Simulation summary

[PBEsol ΔSCF on r²SCAN+rVV10 geometries] clean (110) surface of molybdenum, surface Mo atom (bonded to 10 Mo, and to Cl and Hf of the adsorbate; level with the adsorbate-free surface's top heavy atom; one of 2 alike) beside intact adsorbed HfCp2Cl2, adsorbed at an areal density of 0.89/nm² (remark: its lab check passed, but had no case like this; at best metastable, as a reacted form is lower): Fermi-referenced Mo 3d5/2 XPS binding energy calibrated to a single measured peak = 227.77 eV, XPS chemical shift of Mo 3d5/2 from the substrate component = -0.13 eV